First-principles data

With r²SCAN+D3(BJ)+SOC, we obtain for Al4 Pt1 Rh3 (Pmmm, no. 47) (at 1.5 GPa) a DOS within ~0.2 eV of E$_F$ of 0.253 states/eV per atom. Calculations on Cd2 O4 Zr1 (Imma, no. 74) with SevenNet-0 (machine-learned potential) yield a B$_0$ of 118 GPa. Calculations on C1 O1 Zr2 (P4/mmm, no. 123) with MACE-MPA-0 (machine-learned potential) yield a B$_0$ of 252 GPa. Calculations on Ge1 Sb1 Te3 (R3m, no. 160) (-1.6% uniaxial strain along [1-100]) with r²SCAN+rVV10 yield an average transverse strain of 0.515 %. With PET-MAD-S 1.6 (machine-learned potential), we obtain for TaNbAsP (Cm) a v$_t$ (polycrystal) of 3.217 km s⁻¹ and a Debye temperature from elastic constants of 416.2 K. Calculations on Al4 As2 N1 P1 (Amm2, no. 38) with r²SCANh (remark: doubtful: the k-mesh, or the interpolation on it, may be too coarse) yield a computed band gap E$_g$ of 0.16 eV. With r2SCAN, we obtain for Cd2SSe (I41/amd) (+0.75% biaxial strain in the (001) plane) a lattice parameter a of 5.618 Å, a c-axis length of 11.07 Å, a crystallographic density D$_x$ of 6.388 g cm⁻³, an average nearest-neighbour interatomic distance of 2.719 Å, a minimum distance from Cd to its nearest neighbors of 2.689 Å and a maximum first-shell Cd–neighbour separation r$_{max}$ of 2.845 Å. With PET-MAD-S 1.6 (machine-learned potential), we obtain for K2 Mg1 Si1 Te4 (I$\bar{4}$, no. 82) (remark: doubtful: the cell is unstable against strain in DFT) a C11 of 44.83 GPa, a C12 of 14.82 GPa, a C13 of 14.15 GPa, a C33 of 18.41 GPa and a C44 of 8.95 GPa. Calculations on Al1 Pt2 Ti1 (Fm$\bar{3}$m, no. 225) (on the lattice of TiCu2Al) with PBEsol yield an average nearest-neighbour interatomic distance of 2.580 Å and a mean distance d$_{avg}$ of the 8 nearest atoms from the Pt site of 2.580 Å. With HSE06, we obtain for In1 Ni1 Sn1 (Ima2, no. 46) (on the lattice of AgInSn) a computed band gap E$_g$ of 0.00 eV. Calculations on Ru2 Si3 (I4/mmm, no. 139) (on the lattice of Ru2Al3) with PBEsol yield a DOS within ~0.2 eV of E$_F$ of 0.882 states/eV per atom. With HSE06, we obtain for Cr2 Mo1 Pt3 Rh6 (C2/m, no. 12) a DOS within ~0.4 eV of E$_F$ of 0.666 states/eV per atom, a spin polarization near the Fermi level of 21.42 % and a maximum atom-resolved spin moment of 3.306 μ_B. With SCAN, we obtain for Ba2ScSbO6 (Fm-3m) (+0.75% biaxial strain in the (001) plane) an atomic volume of 14.0 Å3/atom. Calculations on Ir2 Mn1 (Cmmm, no. 65) (+2.4% uniaxial strain along [010]) with PBEsol yield a lowest optical-branch frequency at the BZ center (negative for an imaginary mode) of 100.4 cm⁻¹. With HSE06, we obtain for KGaGeSeS3 (P1) a lattice parameter a of 6.385 Å, a b of 6.425 Å, a c-axis length of 6.524 Å, a crystallographic density D$_x$ of 2.999 g cm⁻³ and an average nearest-neighbour interatomic distance of 2.380 Å. With HSE06, we obtain for ordered Cs$_{0.5}$Li$_{0.5}$H (R3m, no. 160) a lowest optical-branch frequency at the BZ center (negative for an imaginary mode) of -181.0 cm⁻¹.